DFT results

crystal	symmetry	system	theory	result
Ti6CN5	P2/m	+1.5% uniaxial strain along [010]	DFT (PBEsol)	ΔE vs. the undeformed cell 2.905 meV per atom; longitudinal stress in uniaxial tension (+) or compression (−) 6.855 GPa
Sn2Ge3Te5	C2/m	+1% biaxial strain in the (001) plane	MACE-MPA-0 (machine-learned potential)	ΔE vs. the undeformed cell 1.408 meV per atom; mean in-plane stress σ_∥ (positive = tensile) 0.768 GPa